Calculated properties

formula, system, theory, remark, result
amorphous In-Ga-Zn oxide (In:Ga:Zn = 3:2:1), "Zn atom (bonded to 4 O at 1.90 to 2.09 Å), defect-free, quenched sample 6", LAK on r2SCAN geometries, such values missed their lab check; a learned potential made the glass, electric quadrupole interaction constant C_Q(⁶⁷Zn) 22.2 MHz
the reaction HF* → F* + H* on Al/Cu-terminated η2-CuAl(001) (axes b < c < a), -, RPBE//rev-vdW-DF2, -, "activation barrier relative to the adsorbed reactant 0.13 eV; transition-state level on the energy profile, with the gas-phase reactant as zero -0.03 eV"
"P atom on the Si site of a Si dangling bond backed by three N, near the interface of Si3N4 on the polar faces of GaN", "amorphous Si3N4 on GaN(000-1) (N face), interface no. 2, 5.1 Å from the interface into the Si3N4", HISS, one site in one model; a metastable level in HSE06; the same calculation in HSE06 missed its lab check, "E_t − E_v (+1/0), GaN 1.30 eV"
hexagonal La2O3, "Y_La, q = +1, S = 1/2, approximately C1 symmetry", DD-PBE0 on HSE06 geometries, -, combined contribution of all lanthanum atoms to the net spin magnetisation -0.01 electrons; combined contribution of all oxygen atoms to the net spin magnetisation 1.02 electrons; combined contribution of all yttrium atoms to the net spin magnetisation 0.00 electrons
Ni(CH2CHCH2)2* → Ni(CH2CHCH2)* + CH2CHCH2* on CH2CHCH2-precovered (2.1 nm⁻²) Al/Ni-terminated NiAl(110), surface cell area 0.94 nm², RPBE//rev-vdW-DF2, -, "transition-state level on the energy profile, with the gas-phase reactant as zero 1.37 eV; ΔE_TS relative to the clean surface (gas-phase reference for both) 0.88 eV"
"Sb_6 supported on Si(100)(2×1)-H, two H per dimer (one on each dimer atom)", lowest-energy flat-lying configuration, r2SCAN+rVV10, the flat form isn't level, "shortest intracluster Sb–Sb distance 2.66 Å; closest contact with a surface H atom 3.00 Å; cluster charge by Bader (QTAIM) partitioning 0.09 e; net spin magnetization of the cluster by Hirshfeld partitioning 0.1 Bohr magnetons; binding energy of the cluster to the surface, relative to the free cluster in the same frozen geometry (positive if bound) 0.72 eV"
Si (Fd-3m) with Be on 0.781% of the Si sites (3.9×10²⁰ cm⁻³), "periodic array of neutral dopants, at the undoped r2SCAN lattice, no spin-orbit coupling", TASK on r2SCAN geometries, the same calculation in HSE06 missed its lab check, "calculated band-gap change ΔE_g for jellium hole doping of the pure host to the same carrier concentration 0.017 eV; hole optical effective mass (undoped host, same hole concentration, jellium background) 0.333 m₀; bare plasma energy of the undoped host with the same number of holes in jellium 1.79 eV"
3-atom Mn cluster on the bare ZrN(100) surface, without surface reaction, DFT (PBEsol), the same calculation in r2SCAN+rVV10 missed its lab check; its magnetic state differs between methods, energy of the non-flat (heaped or upright) geometry referenced to the flat-lying geometry 0.21 eV
missing aluminum atom near the interface of Al0.25Ga0.75N coherently grown on GaN(0001), "1.0 Å into Al0.25Ga0.75N from interface 2, N-face GaN (000-1) / Al0.25Ga0.75N, 4-fold N coordination", HISS, one site in one model; a metastable level in HSE06; a broken-symmetry spin state; the same calculation in HSE06 missed its lab check, "E_t − E_v (+1/0), GaN 1.42 eV"
2H-MoS2 (P63/mmc) with Os on 4.17% of the Mo sites (7.7×10²⁰ cm⁻³), "bulk layered crystal, periodic array of neutral dopants, at the undoped r2SCAN+rVV10 lattice, site symmetry mm2, no spin-orbit coupling", r2SCAN on r2SCAN+rVV10 geometries, not checked against measurements, "calculated mean height above the valence band edge of the impurity band in the forbidden gap 0.41 eV; calculated bottom of the impurity band in the band gap, measured from the valence band maximum 0.27 eV; calculated E_max(in-gap impurity band) − E_v 0.48 eV; fractional occupation of the impurity band in the band gap 100 %; projection of the in-gap impurity band onto the Os atom 25 %; combined contribution of the sites adjacent to the Os dopant to the in-gap defect band 12 %"
"NH2-, OH- and NH-terminated amorphous Si2N2O (1.7, 3.4 and 3.4 per nm², respectively)", "C atom (in CF2; bonded to 2 F, and to N and Si of the surface) of reacted CF2 (inserted into a surface Si-N bond), surface coverage 0.85 nm⁻²", r2SCAN on r2SCAN+rVV10 geometries, "one small patch, and a learned potential made the glass; the surface is metastable, as it has a lower form; other products may be lower", "Bader effective charge of carbon in the ground state 0.96 e; final-state Bader charge of C, including the core-hole charge 0.25 e; adsorbate Bader electron gain in the core-hole state (overstates charge transfer) 0.96"
H-covered Ge(001)-2×1, "reaction GeCl4(g) + H* → GeCl3* + HCl(g) (exchange with a surface group; the two bonds swap partners) at a surface Ge atom, 2.56 nm² cell", ωB97M-V//r2SCAN+rVV10, not checked against measurements, energy of reaction between isolated reactants and isolated products -0.53 eV